Calculated properties

Compound & Symmetry & System & Functional & Remark & Result \\
\hline
tetragonal SrCaMgGa7 & P-4m2 & - & GGA-PBEsol & doubtful & density of states within about 0.4 eV of the Fermi level 0.250 states/eV per atom \\
rhombohedral Li2MgC2O6 & R-3 & - & r²SCAN & - & mean electron mass 1.88 electron masses \\
monoclinic CaSnAs2O8 & C2/m & - & HSEsol & - & theoretical band gap 4.1 eV \\
MnFe2MgN & P4/mmm & +2% biaxial strain in the (001) plane, other dimensions held & GGA-PBEsol & - & net moment 0.9 μB per atom \\
cubic Ba2CdSeO6 & Fm-3m & - & rev-vdW-DF2 & - & bulk modulus 122 GPa \\
tetragonal U2PN2 & I4/mmm & - & DFT-LDA & doubtful; without LO-TO splitting & top optical phonon 587 cm⁻¹ \\
monoclinic AgPtIn3 & P2/m & - & mBEEF & doubtful: it includes the strain energy of another functional's geometry & energy of formation -0.3 eV per atom \\
trigonal SnSb4Se7 & P-3m1 & - & HSE & doubtful: it includes the strain energy of another functional's geometry & energy of formation -0.3 eV per atom \\
hexagonal ScZn5 & P6/mmm & - & DFT-LDA & - & density of states within about 0.2 eV of the Fermi level 0.373 states/eV per atom \\
SrMn7O12 & Im-3 & -2% biaxial strain in the (001) plane & GGA-PBEsol & - & net moment 1.3 μB per atom \\
rhombohedral ordered Sb2S0.5Se1.5Te & R3m & (0001) in-plane biaxial strain of -1% & rev-vdW-DF2 & - & volume 28 Å³ per atom \\
trigonal In4Sb & P-3m1 & - & r²SCAN & - & volume 27 Å³ per atom \\
Y2FeAu & P4/mmm & - & WC & - & volume 20 Å³ per atom \\
cubic Fe8Co4PbGe3 & P-43m & - & GGA-PBEsol & - & elastic constant C44 126.0 GPa; largest spin moment on one atom 2.727 μB; Poisson's ratio (Hill average) 0.333; longitudinal speed of sound in a polycrystal 5.642 km/s; transverse speed of sound in a polycrystal 2.824 km/s; elastic Debye temperature 414.9 K \\
monoclinic Co2Pt3Ni3 & Cm & - & GGA-PBEsol & - & energy of formation 0.0 eV per atom \\
In2Al3PAs4 & Imm2 & - & GW (G0W0@HSE06) & - & theoretical smallest direct gap 2.114 eV \\